{"formula": "Ir(111), with a quarter layer of O in fcc hollows (2×2)", "case": "surface Ir atom (bonded to H and 9 Ir; 1.2 Å below the adsorbate-free surface's top heavy atom) beside reacted B2H6 (split into B2H4 (on Ir and O) and 2 × H (on Ir)), coverage 0.98 per nm²", "xc": "r2SCAN on r2SCAN+rVV10 geometries", "remark": "other products may be lower", "Bader charge of Ir (ground state) [e]": 0.00, "Bader charge of Ir (with the core hole, counting its charge) [e]": -0.19}